compound  symmetry  system  functional  remark  result
InHSe  P-1  -  RPA@r2SCAN  -  formation energy from the elements -0.40 eV atom⁻¹
Zr4LiAg  P4/mmm  -  DFT-r2SCAN  -  mean atomic volume 21.5 Å^3/atom
BaNPt  P42/mmc  -  DFT-PBEsol  -  formation energy from the elements -0.70 eV atom⁻¹
B2Co4GeLa2Si  Amm2  -  PET-OMat-S (machine-learned potential)  -  transverse sound velocity vt of the polycrystalline aggregate 3.086 km s⁻¹; Debye temperature from elastic wave velocities 412.2 K
Mg2CdSc6Hg3  Cmmm  -  DFT-r2SCAN  -  mean atomic volume 21.9 Å^3/atom
ordered Sc0.75In0.25N  I4/mmm  uniaxially strained by -2% along [001]  DFT-PBEsol  -  mean atomic volume 11.4 Å^3/atom
NaK2F3  I4/mmm  -  DFT (LDA)  -  formation energy from the elements -3.10 eV atom⁻¹
La2NCl  R-3m  on the lattice of La2CCl  DFT-r2SCAN  doubtful  intrinsic resistivity at 300 K 81.9 μΩ·cm